- InAg6Cu2 (space group Immm): GGA-PBEsol elastic Debye temperature 227.7 K
- RhSr2CdO5 (space group Immm), -1.5% biaxial strain in the (001) plane: MACE-MPA-0 (machine-learned potential) volume 14 Å³/atom
- GaLiNa2F6 (space group Fm-3m): rMGGAC calculated band gap 7.5 eV
- Y3Ni2MnAl3 (space group P-62m), -0.75% biaxial strain in the (0001) plane: MS-B86bl net magnetic moment 0.4 μB/atom
- Sn2Pb3Se2Te3 (space group R-3m): HSE06 calculated band gap 0.5 eV
- C9H3Cl2NO2S (space group C2/c), at 1.5 GPa: HSE06+D3 calculated band gap 3.7 eV
- Ni7W (space group Fm-3m): EAM (force field) volume 11 Å³/atom
- MgInB4 (space group P6/mmm): r2SCAN+D3(BJ) density of states within about 0.2 eV of the Fermi level 0.149 states/eV per atom
- C16H4Cl4N4 (space group P-1), +1% biaxial strain in the (010) plane: r2SCAN+D3(BJ)-ATM energy relative to the unstrained cell 0.072 meV/atom, mean in-plane stress, positive in tension 0.094 GPa
- Ti3As (space group Pm-3n): r²SCAN volume 16 Å³/atom
- V2NbP (space group Cmcm), -2% biaxial strain in the (001) plane: r²SCAN (remark: doubtful) energy relative to the unstrained cell 14.16 meV/atom
- SnZr2 (space group P63/mmc), on the lattice of Ti2Sn: GGA-PBEsol shear modulus (Hill average) 97.92 GPa, Young's modulus (Hill average) 258.3 GPa, elastic constant C11 400.9 GPa, elastic constant C12 218.4 GPa, elastic constant C13 113.0 GPa, elastic constant C33 454.6 GPa